formula & space group & case & method & remark & result \\
\hline
monoclinic O$_{2}$Zr & - & C-F pair (C$_{\mathrm{O}}$–F$_{\mathrm{O}}$), in its lowest form at each charge & r2SCAN & not checked against measurements & lowest principal value of the elastic dipole tensor for q = -1, E$_{F}$ = E$_{VBM}$ (positive = expansive) 5.7 eV; intermediate principal component of the defect elastic dipole in charge state -1, Fermi energy at the valence-band maximum, positive for a defect that expands the host 6.9 eV; highest elastic dipole principal value for the defect with charge -1, Fermi level at the top of the valence band (expansion positive) 13.2 eV \\
HfO$_{4}$Si & I4$_{1}$/amd & P dopant on a Si site (P$_{\mathrm{Si}}$), in its lowest form at each charge & r2SCAN & not checked against measurements & lowest principal value of the elastic dipole tensor for q = -1, E$_{F}$ = E$_{VBM}$ (positive = expansive) 4.7 eV; intermediate principal component of the defect elastic dipole in charge state -1, Fermi energy at the valence-band maximum, positive for a defect that expands the host 5.6 eV; highest elastic dipole principal value for the defect with charge -1, Fermi level at the top of the valence band (expansion positive) 13.7 eV \\
cubic O$_{3}$Y$_{2}$ & Ia-3 & Zr dopant on an Y site (Zr$_{\mathrm{Y}}$), in its lowest form at each charge & HSE06 & not checked against measurements & lowest principal value of the elastic dipole tensor for q = +1, E$_{F}$ = E$_{VBM}$ (positive = expansive) -7.9 eV; intermediate principal component of the defect elastic dipole in charge state +1, Fermi energy at the valence-band maximum, positive for a defect that expands the host -6.9 eV; highest elastic dipole principal value for the defect with charge +1, Fermi level at the top of the valence band (expansion positive) -5.6 eV \\
bixbyite In2O3 & Ia-3 & Au on In's site, in its lowest form at each charge & DD-r2SCAN & not checked against measurements & lowest principal value of the elastic dipole tensor for q = +2, E$_{F}$ = E$_{VBM}$ (positive = expansive) -3.7 eV; intermediate principal component of the defect elastic dipole in charge state +2, Fermi energy at the valence-band maximum, positive for a defect that expands the host -3.7 eV; highest elastic dipole principal value for the defect with charge +2, Fermi level at the top of the valence band (expansion positive) -0.7 eV \\
polar orthorhombic HfO$_{2}$ & Pca2$_{1}$ & Ti dopant on a Hf site (Ti$_{\mathrm{Hf}}$), in its lowest form at each charge & DD-r2SCAN & the supercell may bias an open shell's anisotropy; not checked against measurements & lowest principal value of the elastic dipole tensor for q = -2, E$_{F}$ = E$_{VBM}$ (positive = expansive) 1.8 eV; intermediate principal component of the defect elastic dipole in charge state -2, Fermi energy at the valence-band maximum, positive for a defect that expands the host 8.4 eV; highest elastic dipole principal value for the defect with charge -2, Fermi level at the top of the valence band (expansion positive) 10.3 eV \\
wurtzite AlN & P63mc & Zr on Al's site next to interstitial H, in its lowest form at each charge & r2SCAN & the pair may not be bound; not checked against measurements & lowest principal value of the elastic dipole tensor for q = +2, E$_{F}$ = E$_{VBM}$ (positive = expansive) 9.6 eV; intermediate principal component of the defect elastic dipole in charge state +2, Fermi energy at the valence-band maximum, positive for a defect that expands the host 10.0 eV; highest elastic dipole principal value for the defect with charge +2, Fermi level at the top of the valence band (expansion positive) 22.4 eV \\
GaInO$_{4}$Zn & P2/m & W-vacancy pair (W$_{\mathrm{In}}$–V$_{\mathrm{Ga}}$), with its cations ordered, in its lowest form at each charge & HSEsol & the supercell may bias an open shell's anisotropy; not checked against measurements & lowest principal value of the elastic dipole tensor for q = +1, E$_{F}$ = E$_{VBM}$ (positive = expansive) -1.7 eV; intermediate principal component of the defect elastic dipole in charge state +1, Fermi energy at the valence-band maximum, positive for a defect that expands the host 2.3 eV; highest elastic dipole principal value for the defect with charge +1, Fermi level at the top of the valence band (expansion positive) 4.8 eV \\
diamond cubic Si & Fd-3m & As-Zn pair (As$_{\mathrm{Si}}$–Zn$_{\mathrm{Si}}$), in its lowest form at each charge & HSE06 & - & lowest principal value of the elastic dipole tensor for q = -1, E$_{F}$ = E$_{VBM}$ (positive = expansive) 2.4 eV; intermediate principal component of the defect elastic dipole in charge state -1, Fermi energy at the valence-band maximum, positive for a defect that expands the host 2.7 eV; highest elastic dipole principal value for the defect with charge -1, Fermi level at the top of the valence band (expansion positive) 2.7 eV \\
wurtzite GaN & P6$_{3}$mc & interstitial O atom (O$_{\mathrm{i}}$), in its lowest form at each charge & HSE06 & the same atoms are lower as another defect; not checked against measurements & lowest principal value of the elastic dipole tensor for q = +1, E$_{F}$ = E$_{VBM}$ (positive = expansive) 11.7 eV; intermediate principal component of the defect elastic dipole in charge state +1, Fermi energy at the valence-band maximum, positive for a defect that expands the host 12.9 eV; highest elastic dipole principal value for the defect with charge +1, Fermi level at the top of the valence band (expansion positive) 21.5 eV \\
α-quartz SiO2 & P3221 & interstitial O next to interstitial O, in its lowest form at each charge & HSEsol & the supercell may bias an open shell's anisotropy; not checked against measurements & lowest principal value of the elastic dipole tensor for q = -1, E$_{F}$ = E$_{VBM}$ (positive = expansive) 5.3 eV; intermediate principal component of the defect elastic dipole in charge state -1, Fermi energy at the valence-band maximum, positive for a defect that expands the host 7.7 eV; highest elastic dipole principal value for the defect with charge -1, Fermi level at the top of the valence band (expansion positive) 12.7 eV \\
3C-SiC & F-43m & interstitial C, in its lowest form at each charge & DD-r2SCAN & not checked against measurements & lowest principal value of the elastic dipole tensor for q = +2, E$_{F}$ = E$_{VBM}$ (positive = expansive) 14.1 eV; intermediate principal component of the defect elastic dipole in charge state +2, Fermi energy at the valence-band maximum, positive for a defect that expands the host 14.1 eV; highest elastic dipole principal value for the defect with charge +2, Fermi level at the top of the valence band (expansion positive) 20.9 eV \\
α-Al$_{2}$O$_{3}$ & R-3c & interstitial Pt atom (Pt$_{\mathrm{i}}$), in its lowest form at each charge & DD-r2SCAN & not checked against measurements & lowest principal value of the elastic dipole tensor for q = +2, E$_{F}$ = E$_{VBM}$ (positive = expansive) 18.7 eV; intermediate principal component of the defect elastic dipole in charge state +2, Fermi energy at the valence-band maximum, positive for a defect that expands the host 24.0 eV; highest elastic dipole principal value for the defect with charge +2, Fermi level at the top of the valence band (expansion positive) 60.2 eV \\